DFT results

r2SCAN+D3(BJ) run on SnWS₃Se (No. 156), (0001) in-plane biaxial strain of +2% finished: energy relative to the unstrained structure = 11.71 meV/atom, mean in-plane normal stress in the tension-positive convention = 4.489 GPa
PW91 run on GeSi2 (C2/m), +1.5% biaxial strain in the (001) plane finished: energy relative to the unstrained structure = 4.812 meV/atom, mean in-plane normal stress in the tension-positive convention = 2.346 GPa
PET-MAD-S 1.6 (machine-learned potential) run on Ti₃Ta₂NbC₆ (No. 156), (0001) in-plane biaxial strain of +0.8% finished: energy relative to the unstrained structure = 1.987 meV/atom, mean in-plane normal stress in the tension-positive convention = 3.706 GPa
PET-MAD-S 1.6 (machine-learned potential) run on HfSnS₄, 2D form, uniaxial Δa/a_0 = +1.5%, with a the shortest lattice vector finished: energy relative to the unstrained structure = 1.919 meV/atom, uniaxial stress (tension positive) = 1.053 N/m
SevenNet-l3i5 (machine-learned potential) run on Ba₄Zr₂SnPbO₁₂ (No. 139), sheared by +3.38% between the [110] and [001] axes finished: energy relative to the unstrained structure = 4.099 meV/atom, shearing stress = 2.520 GPa
PET-MAD-S 1.6 (machine-learned potential) run on polar orthorhombic HfO₂ (No. 29), -2% strain applied along the [100] axis finished: energy relative to the unstrained structure = 4.714 meV/atom, applied uniaxial stress (σ > 0 for tension) = -6.831 GPa
MACE-MPA-0 (machine-learned potential) run on Ni₂GeSi (No. 25), -1.5% strain applied along the [100] axis (remark: doubtful) finished: energy relative to the unstrained structure = 0.443 meV/atom, applied uniaxial stress (σ > 0 for tension) = -0.752 GPa
PET-OMat-S (machine-learned potential) run on MgCd2Hg3Se6 (P3m1), +1% uniaxial strain along [1-100] finished: energy relative to the unstrained structure = 0.418 meV/atom, applied uniaxial stress (σ > 0 for tension) = 0.437 GPa
GFN1-xTB (tight binding) run on In₃GaN₄ (No. 215), (110) in-plane biaxial strain of +1.2% finished: energy relative to the unstrained structure = 2.041 meV/atom, mean in-plane normal stress in the tension-positive convention = 1.678 GPa
LAK run on WMo (No. 65), (010) in-plane biaxial strain of +0.75% (remark: doubtful) finished: energy relative to the unstrained structure = 2.458 meV/atom
SevenNet-0 (machine-learned potential) run on Fe4N (Pm-3m), +1% uniaxial strain along [001] finished: energy relative to the unstrained structure = 1.195 meV/atom, applied uniaxial stress (σ > 0 for tension) = 3.855 GPa
DFT (PBEsol) run on GeSi3O8 (C2/m), +2.4% biaxial strain in the (001) plane, other dimensions held (remark: doubtful) finished: energy relative to the unstrained structure = 19.65 meV/atom